{"compound": "gaseous YCl2(OMe)", "system": "name: dichloro(methoxo)yttrium", "method": "ωB97M-V//ωB97X-D3(BJ)", "Y 5s AO contribution to the excess-electron MO (optimized anion) [%]": 46, "Y 4d AO contribution to the excess-electron MO (optimized anion) [%]": 26, "proportion of the added electron's orbital lying outside the occupied shells of the free atoms at the optimized anion geometry [%]": 25, "rms radius of the added electron's orbital at the anion equilibrium geometry [Å]": 2.3}
{"compound": "gaseous Y(SMe)3", "system": "name: tris(methanethiolato)yttrium", "method": "ωB97M-V//ωB97X-D3(BJ)", "Y 5s AO contribution to the excess-electron MO (optimized anion) [%]": 38, "Y 4d AO contribution to the excess-electron MO (optimized anion) [%]": 35, "proportion of the added electron's orbital lying outside the occupied shells of the free atoms at the optimized anion geometry [%]": 22, "rms radius of the added electron's orbital at the anion equilibrium geometry [Å]": 2.3}
{"compound": "gaseous YS", "system": "name: yttrium monosulfide", "method": "ωB97M-V//ωB97X-D3(BJ)", "Y 5s AO contribution to the excess-electron MO (optimized anion) [%]": 78, "Y 4d AO contribution to the excess-electron MO (optimized anion) [%]": 5, "proportion of the added electron's orbital lying outside the occupied shells of the free atoms at the optimized anion geometry [%]": 12, "rms radius of the added electron's orbital at the anion equilibrium geometry [Å]": 2.5}
{"compound": "gaseous YCl3(NH3)", "system": "name: amminetrichloroyttrium", "method": "ωB97M-V//ωB97X-D3(BJ)", "Y 5s AO contribution to the excess-electron MO (optimized anion) [%]": 34, "Y 4d AO contribution to the excess-electron MO (optimized anion) [%]": 31, "proportion of the added electron's orbital lying outside the occupied shells of the free atoms at the optimized anion geometry [%]": 27, "rms radius of the added electron's orbital at the anion equilibrium geometry [Å]": 2.5}